Formula, Symmetry, Functional, Result
SnGaInF6, P3m1, r²SCAN and r²SCAN+rVV10, n (E ⊥ c) 1.801; refractive index for light polarized along the c axis 1.729
In3SiF7, Cm, r2SCAN, refractive index with the optical electric field at polar angle 42° from the z-axis and azimuthal angle 0° from the x-axis 1.870; refractive index for light polarized along the b axis 1.989; refractive index with the optical electric field at polar angle 48° from the z-axis and azimuthal angle 180° from the x-axis 2.030
PtSi3As2, P1, r2SCAN, refractive index with the optical electric field at polar angle 82° from the z-axis and azimuthal angle −155° from the x-axis 4.160; refractive index with the optical electric field at polar angle 8° from the z-axis and azimuthal angle 26° from the x-axis 4.391; refractive index with the optical electric field at polar angle 90° from the z-axis and azimuthal angle −65° from the x-axis 4.454
Ca4GeSe5, I4, r2SCAN, n (E ⊥ c) 2.537; refractive index for light polarized along the c axis 2.540
RbZn2(BO3)Cl2, R32, r2SCAN, n (E ⊥ c) 1.548; refractive index for light polarized along the c axis 1.544
ZnBeTe2, I-42d, r2SCAN, n (E ⊥ c) 2.731; refractive index for light polarized along the c axis 2.699
Ir5Ta4Sb5, I-4, r2SCAN, n (E ⊥ c) 4.002; refractive index for light polarized along the c axis 4.027
Mg2Sn2As3P, C2, r²SCAN and r²SCAN+rVV10, refractive index for light polarized along the b axis 2.996; refractive index with the optical electric field at polar angle 23° from the z-axis and azimuthal angle 180° from the x-axis 3.000; refractive index with the optical electric field at polar angle 67° from the z-axis and azimuthal angle 0° from the x-axis 3.114
SrCu2F8, I422, r2SCAN, n (E ⊥ c) 1.546; refractive index for light polarized along the c axis 1.615
Cs3Ta(O2)4, I-42m, r2SCAN, n (E ⊥ c) 1.656; refractive index for light polarized along the c axis 1.669
SnMg2GeP4, I-4, r2SCAN, n (E ⊥ c) 2.839; refractive index for light polarized along the c axis 2.947
In2SiTe, I-42d, r2SCAN, n (E ⊥ c) 3.444; refractive index for light polarized along the c axis 3.433
La3Si6N11, P4bm, r2SCAN, n (E ⊥ c) 2.288; refractive index for light polarized along the c axis 2.214
V2Mg2SrO8, I41cd, r2SCAN, n (E ⊥ c) 1.896; refractive index for light polarized along the c axis 1.858
ordered Mg0.5Hg0.5Te, Pmn21, r2SCAN, na 2.887; refractive index for light polarized along the b axis 2.750; refractive index for light polarized along the c axis 2.759
GaAsO3, Cm, r2SCAN, refractive index with the optical electric field at polar angle 60° from the z-axis and azimuthal angle 180° from the x-axis 1.917; refractive index for light polarized along the b axis 1.974; refractive index with the optical electric field at polar angle 30° from the z-axis and azimuthal angle 0° from the x-axis 1.978